DFT results

| Crystal | Symmetry | Method | Result |
|---|---|---|---|
| Al4GaAg3Ba2 | P-4m2, #115 | r²SCAN | average QTAIM atomic volume of Ba 26.5 Å³; average QTAIM atomic volume of Ag 29.3 Å³; average QTAIM atomic volume of Ga 25.9 Å³; average QTAIM atomic volume of Al 16.9 Å³ |
| Ac2LaCs3S6 | C2/m, #12 | HSE | computed E_g^dir 3.56 eV; computed band gap in the presence of spin-orbit coupling 3.42 eV; computed direct gap E_g,dir with spin-orbit coupling included 3.47 eV |
| GaZn2Ir4Ti | P4/mmm, #123 | r²SCAN | N(E_F) 0.18 per eV per atom |
| BiHf2 | I4/mmm, #139 | r²SCAN | Hf 5d orbital occupancy per atom 3.1; centroid of the occupied Hf 5d PDOS (E_F = 0) -2.06 eV; Bi 6s orbital occupancy per atom 1.6; centroid of the occupied Bi 6s PDOS (E_F = 0) -12.01 eV; Bi 6p orbital occupancy per atom 3.5; centroid of the occupied Bi 6p PDOS (E_F = 0) -3.87 eV |
| In2Sn2Bi | P-3m1 | r²SCAN+rVV10 | ε_2 at 0.5 eV excluding the intraband (Drude) term 209; ε_2 at 0.75 eV excluding the intraband (Drude) term 116; ε_2 at 1 eV excluding the intraband (Drude) term 80; ε_2 at 1.25 eV excluding the intraband (Drude) term 63; ε_2 at 1.5 eV excluding the intraband (Drude) term 44; ε_2 at 2 eV excluding the intraband (Drude) term 26 |
| Mn2Sr2P2N | C2/m, #12 | r²SCAN | shear modulus of elasticity 43.9 GPa; tensile modulus 107 GPa; transverse contraction ratio 0.22; calculated density 4.50 g/cc; bulk modulus −V(∂P/∂V) 63.7 GPa; universal elastic anisotropy index 0.37 |
| HfBa4O6 | R-3c, #167 | HSE | computed E_g^dir 4.51 eV; computed band gap in the presence of spin-orbit coupling 4.50 eV; computed direct gap E_g,dir with spin-orbit coupling included 4.50 eV |
| Ga2Au3Cu | Pmmn, #59 | r²SCAN | real permittivity ε′ at 633 nm -18; imaginary part of the dielectric constant at a wavelength of 633 nm 19 |
| La4CoIn | C2/m | r²SCAN | ε_2 at 3 eV excluding the intraband (Drude) term 12; ε_2 at 5 eV excluding the intraband (Drude) term 6.7 |
| Ta2TiTe6 | C2/m, #12 | r²SCAN+rVV10 | worst-axis resistivity scaling figure of merit ρ_0 × λ 139 ×10⁻¹⁶ Ω m² |
| NbSnTe2 | P-6m2, #187 | r²SCAN+rVV10 | optical absorption per unit volume of a small spherical particle in water between 400 and 700 nm 14 μm²/μm³; optical absorption per unit volume of a small spherical particle in water between 700 and 1350 nm 6.2 μm²/μm³ |
| CuPtLa2As2O2 | P-4m2, #115 | r²SCAN | N(E_F) 0.33 per eV per atom |